DFT results

hexagonal YPtP (#187) was studied in DFT (LDA), where its density of electronic states g(E) within roughly 0.2 eV on either side of the Fermi level equals 0.389 states/eV per atom and its average Fermi velocity equals 5.330 10⁵ m/s.
hexagonal V6CoSe2 (#189) (fixed Ti6CoSe2 cell) was studied in DFT-r2SCAN (remark: doubtful), where its density of electronic states g(E) within roughly 0.2 eV on either side of the Fermi level equals 0.894 states/eV per atom and its spin polarisation near the Fermi level equals -5.92 %.
Mn2Ga2S5 (P-3m1) was studied in optB88-vdW (remark: not the ground state; doubtful), where its density of electronic states g(E) within roughly 0.2 eV on either side of the Fermi level equals 0.263 states/eV per atom.
Within DFT (LDA), rhombohedral CaCu4Bi2 (#166) is found to have a density of electronic states g(E) within roughly 0.2 eV on either side of the Fermi level of 0.327 states/eV per atom.
Within vdW-DF-cx, tetragonal HfGeP (#129) is found to have a density of electronic states g(E) within roughly 0.2 eV on either side of the Fermi level of 0.317 states/eV per atom.
Within DFT (LDA), tetragonal CdPdAu6 (#139) (at 4 GPa) (remark: doubtful) is found to have a density of electronic states g(E) within roughly 0.2 eV on either side of the Fermi level of 0.280 states/eV per atom.
Within r2SCAN+SOC, cubic ZrAgZn2 (#225) is found to have a density of electronic states g(E) within roughly 0.2 eV on either side of the Fermi level of 0.426 states/eV per atom and an average Fermi velocity of 5.421 10⁵ m/s.
Within r2SCAN+D3(BJ)-ATM, rhombohedral CuGeSbTe (#160) (fixed CuGeAsTe cell) is found to have a density of electronic states g(E) within roughly 0.2 eV on either side of the Fermi level of 0.143 states/eV per atom.